We ran transition-state theory on HSE06-D3(BJ)//r2SCAN+rVV10 on the reaction O-H* + Ru(EtCp)2 → O-Ru(EtCp)* + EtCpH (Ru(EtCp)2 = bis(ethylcyclopentadienyl)ruthenium) at a full inhibitor layer of acetic acid (bound by AcOH + OH* → C2H3O2* + H2O; 3.4 per nm²), less one molecule per cell, on a-SiO<sub>2</sub> slab with 4.1 surface OH per nm² (surface cell area 1.45 nm², p = 10 Pa) (remark: not checked against measurements; one patch of a glass that a learned potential made; the slab has a lower form; with estimated vibrations) and found that its log10 of the net rate per site in s⁻¹, ignoring competing reactions (150 °C) is -21.0, its log10 of the net rate per site in s⁻¹, ignoring competing reactions (250 °C) is -17.6 and its log10 of the net rate per site in s⁻¹, ignoring competing reactions (350 °C) is -15.3. We ran transition-state theory on optB88-vdW//r2SCAN+rVV10 on the reaction [C5H7O2]* + RuCpEt(CO)2 → [C5H7O2]Ru(C5H5)Et(CO)* + CO (RuCpEt(CO)2 = dicarbonyl(cyclopentadienyl)(ethyl)ruthenium) at a full inhibitor layer of acetylacetone (enol) (bound by Hacac + NH2* → C5H7O2* + NH3; 3.4 per nm²), less one molecule per cell, on a-Si<sub>3</sub>N<sub>4</sub> surface bearing 4.3 NH<sub>2</sub> groups and 4.3 NH groups per nm² (surface cell area 1.16 nm², p = 10 Pa) (remark: not checked against measurements; an unconfirmed saddle; its edge-sharing tetrahedra may be unusually reactive; one patch of a glass that a learned potential made; the separated products may be too high; the slab has a lower form; with estimated vibrations) and found that its log10 of the net rate per site in s⁻¹, ignoring competing reactions (150 °C) is -19.3, its log10 of the net rate per site in s⁻¹, ignoring competing reactions (250 °C) is -16.1 and its log10 of the net rate per site in s⁻¹, ignoring competing reactions (350 °C) is -13.9. We ran transition-state theory on optB88-vdW//r2SCAN+rVV10 on the reaction O-H* + SiMe3(OMe) → O-SiMe3* + MeOH (SiMe3(OMe) = methoxytrimethylsilane) on amorphous Al2O3 with 7.2 OH per nm² (1.11 nm² cell, gas at 10 Pa) (remark: r2SCAN+rVV10 missed its lab check on sticking probabilities; crowded by its periodic images; one patch of a glass that a learned potential made; the slab has a lower form) and found that its log10 of the net rate per site in s⁻¹, ignoring competing reactions (150 °C) is -4.0, its log10 of the net rate per site in s⁻¹, ignoring competing reactions (250 °C) is -3.7, its log10 of the net rate per site in s⁻¹, ignoring competing reactions (350 °C) is -3.4 and its log10 of the net rate per site in s⁻¹, ignoring competing reactions (450 °C) is -3.2. We ran transition-state theory on optB88-vdW//r2SCAN+rVV10 on the reaction AlMe3 → AlMe2* + Me* (AlMe3 = trimethylaluminium) at a full inhibitor layer of (dimethylamino)trimethylsilane (bound by SiMe3(NMe2) → SiC5H14N* + ½ H2; 1.9 per nm²), less one molecule per cell, on bare Ru(0001) slab (surface cell area 1.57 nm², p = 10 Pa) (remark: not checked against measurements; from a constrained structure, not a true saddle; the product can fall back, so it assumes a further step that takes 1 s; with estimated vibrations) and found that its log10 of the net rate per site in s⁻¹, ignoring competing reactions (150 °C) is 2.4, its log10 of the net rate per site in s⁻¹, ignoring competing reactions (250 °C) is 2.0 and its log10 of the net rate per site in s⁻¹, ignoring competing reactions (350 °C) is 0.9.